Computed values

According to r2SCAN with broken-symmetry determinants, a charge-neutral OV centre with a single back-site carbon in 3C-SiC under an applied strain of (+1.2, +0.6, +1)% has a singlet-minus-triplet energy difference of 0.11 eV.
According to r2SCAN energies of spin-polarised determinants, 3C-SiC:NV⁻ with one back Ge at an applied strain of (−2, +2, −2)% has a singlet-minus-triplet energy difference of 0.14 eV.
At the r2SCAN energies of spin-polarised determinants level, the NV⁻ center in diamond under (+2, +2, −2)% strain shows a singlet-minus-triplet energy difference of 0.26 eV.